With r2SCAN meta-GGA, we obtain for a trigonal BaCuTeO6(11-20) slab (#149) (5.1-Å-thick slab) a work function of 7.22 eV.
Calculations on a tetragonal UBiTe(1 0 0) slab (#129) (10.9-Å-thick slab) with DFT (PBEsol) yield a work function of 3.93 eV.
With r²SCAN+rVV10, we obtain for a rhombohedral La2CoCuO6(11-20) slab (#148) (5.5-Å-thick slab) a work function of 5.39 eV.
With DFT-LDA, we obtain for a cubic Pd4Al(0 0 1) slab (#198) (9.9-Å-thick slab) a work function of 4.89 eV.
With DFT (PBEsol), we obtain for a MnP-type nickel germanide(0 1 0) slab (3.4-Å-thick slab) a work function of 4.86 eV.
With r2SCAN meta-GGA, we obtain for a hexagonal Ta2MoCrN4(11-20) slab (#187) (7.1-Å-thick slab) a work function of 4.12 eV.
With r2SCAN meta-GGA, we obtain for the (110) surface of LaYNiCu (F-43m) (9.8 Å film) a work function of 2.79 eV.
With r²SCAN+rVV10, we obtain for a rhombohedral ScZrPSe(11-20) slab (#160) (3.7-Å-thick slab) a work function of 3.98 eV.
Calculations on an orthorhombic CoPt3(1 1 0) slab (#47) (6.6-Å-thick slab) with DFT-LDA yield a work function of 5.88 eV.
With HSE06 hybrid DFT, we obtain for an orthorhombic BaNiGe(0 0 1) slab (#64) (15.4-Å-thick slab) (remark: doubtful: this k-mesh is coarse for a metal) a work function of 3.68 eV.
Calculations on a monoclinic Zr2Ta3Ge4(1 0 0) slab (#14) (13.0-Å-thick slab) with r2SCAN meta-GGA yield a work function of 4.58 eV.
Calculations on an orthorhombic Sc6NiGa5(0 1 0) slab (#65) (13.9-Å-thick slab) with DFT-LDA (remark: doubtful: the result may have an error that comes from the set-up or the analysis) yield a work function of 4.00 eV.
With r2SCAN meta-GGA, we obtain for an atomically thin sheet of monoclinic VPt2S4Te2 (#12) (2-layer-thick film) (remark: doubtful: the cells may differ in a second way, such as a distortion that only some of them made, so their differences needn't come from the stated change) a work function of 5.17 eV.
Calculations on a film, in (10-10) orientation, of Ta2Fe3Co (slab thickness of about 12 Å, indexed in the ordered cell, Fe atoms nearest the surface replaced with Ru) with DFT (PBEsol) yield a work function of 4.38 eV.
Calculations on a rhombohedral Sc3C(11-20) slab (#166) (4.9-Å-thick slab) with HSE06 hybrid DFT yield a work function of 3.21 eV.
Calculations on neutral vanadium on the Mo site in a sheet of MoVS4 (36-atom supercell) with HSE06 hybrid DFT yield a work function of 6.21 eV.
Calculations on an orthorhombic PuNiC2(0 1 0) slab (#38) (9.0-Å-thick slab) with rVV10 yield a work function of 3.86 eV.
Calculations on a trigonal Mn2Co3Ge(10-10) slab (#164) (10.4-Å-thick slab) with DFT (PBEsol) yield a work function of 4.45 eV.
Calculations on the (10-10) surface of LuIrSn (P-62m) (19.3 Å film) with optB88-vdW yield a work function of 3.92 eV.
With HSE06 hybrid DFT, we obtain for the (010) surface of Ru2CoNiGe4 (Cm) (9.3 Å film) a work function of 4.81 eV.
Calculations on the (10-10) surface of MgCu2 (P63/mmc) (4.3 Å film) with r²SCAN+D3(BJ)-ATM yield a work function of 3.75 eV.
With HSE06 hybrid DFT, we obtain for the (001) surface of VMo11 (Immm) (13.2 Å film) a work function of 4.58 eV.
Calculations on a film, in (0001) orientation, of BaSn3 (around 8 Å in thickness) with DFT-LDA (remark: doubtful) yield a work function of 3.50 eV.
With DFT-LDA, we obtain for a rhombohedral Ni3Ge2(10-11) slab (#166) (8.3-Å-thick slab) a work function of 4.63 eV.